[ωB97M-V//r²SCAN+rVV10] amorphous HfO2 with 6.7 F/nm², reaction HfBr4* → Hf vacancy + HfBr4(g) at a top Hf atom (originally bonded to 5 F and 1 O), 1.19 nm² cell (remark: not checked against measurements; a state may be metastable; one patch of a glass that a learned potential made; the surface is metastable, as it has a lower form): desorption energy of the etch product = 4.48 eV
[ωB97M-V//r²SCAN+rVV10] fluorinated anatase TiO2(101) at 10.3 F/nm², reaction TiCl4* → Ti vacancy + TiCl4(g) at a top Ti atom (originally bonded to 4 O and 2 F), 1.16 nm² cell (remark: not checked against measurements; a state may be metastable): desorption energy of the etch product = 2.11 eV
[HSE06-D3(BJ)//r²SCAN+rVV10] α-phase PdCl2(110), reaction Pd(PMe3)* + 2 Cl* → Pd vacancy + PdCl2(PMe3)(g) at a top Pd atom (originally bonded to 4 Cl), 1.55 nm² cell (remark: not checked against measurements): desorption energy of the etch product = 3.78 eV
[HSE06-D3(BJ)//r²SCAN+rVV10] m-ZrO2(-111) fluorinated to 18.0 F per nm², reaction Zr(CO)* + 4 F* → Zr vacancy + ZrF4(CO)(g) at a top Zr atom (originally bonded to already come out onto the surface, 6.4 Å from its site, and has 6 F), in a rebuilt form of the surface, 1.33 nm² cell (remark: not checked against measurements; a state may be metastable; the surface has many rebuilt forms, and lower ones may exist; the surface is metastable, as it has a lower form): desorption energy of the etch product = 2.67 eV
[RPBE//r²SCAN+rVV10] amorphous AlF3, reaction AlCl* + 2 F* → Al vacancy + AlF2Cl(g) at a top Al atom (originally bonded to 5 F), 1.39 nm² cell (remark: not checked against measurements; one site of one small amorphous model): desorption energy of the etch product = 2.30 eV
[RPBE//r²SCAN+rVV10] β-ZrF4(100) with one added ZrF4 unit, reaction Zr(py)2* + 4 F* → ZrF4(py)2(g) (py = pyridine) at the added Zr atom (originally bonded to 6 F), 1.54 nm² cell (remark: not checked against measurements; a state may be metastable; crowded by its periodic images): desorption energy of the etch product = 0.07 eV
[rev-vdW-DF2//r²SCAN+rVV10] fluorinated monoclinic HfO2(-111), with 18.3 F per nm², reaction Hf(CO)2* + 4 F* → Hf vacancy + HfF4(CO)2(g) at a top Hf atom (originally bonded to already come out onto the surface, 6.3 Å from its site, and has 6 F), in a rebuilt form of the surface, 1.31 nm² cell (remark: not checked against measurements; the surface has many rebuilt forms, and lower ones may exist; the surface is metastable, as it has a lower form): desorption energy of the etch product = 2.28 eV
[ωB97M-V//r²SCAN+rVV10] fluorinated α-Al2O3(0001), with 15.3 F per nm², reaction Al(C2H5)2* + F* → Al vacancy + AlF(C2H5)2(g) at a top Al atom (originally bonded to 3 O and 3 F), 1.37 nm² cell (remark: not checked against measurements): desorption energy of the etch product = 1.96 eV
[ωB97M-V//r²SCAN+rVV10] (001) surface of SnF4, reaction SnH* + 3 F* → Sn vacancy + SnHF3(g) at a top Sn atom (originally bonded to 6 F), 1.65 nm² cell (remark: not checked against measurements; a state may be metastable): desorption energy of the etch product = 4.27 eV
[ωB97M-V//r²SCAN+rVV10] LaF3(0001), reaction La(TMEDA)* + 3 F* → La vacancy + LaF3(TMEDA)(g) (TMEDA = tetramethylethylenediamine) at a top La atom (originally bonded to 9 F), 1.33 nm² cell (remark: not checked against measurements): desorption energy of the etch product = 6.10 eV
[r²SCAN+rVV10] (010) surface of YF3, reaction Y(PMe3)* + 3 F* → Y vacancy + YF3(PMe3)(g) at a top Y atom (originally bonded to 8 F), 1.66 nm² cell (remark: not checked against measurements): desorption energy of the etch product = 6.39 eV
[rev-vdW-DF2//r²SCAN+rVV10] (10-14) surface of MgCl2, reaction Mg(NMe2)2* → Mg vacancy + Mg(NMe2)2(g) at a top Mg atom (originally bonded to 5 Cl), 1.56 nm² cell (remark: not checked against measurements): desorption energy of the etch product = 3.91 eV